Computed values

Compound, Case, Method, Remark, Polar displacement of the metals along the metal-oxygen chain axis [Å]
monolayer NbOI₂ in the NbOI₂-type structure, "biaxially strained by +2%, initialized in a polar state and then relaxed", DFT (LDA), the same calculation in r2SCAN+rVV10 missed its lab check, 0.113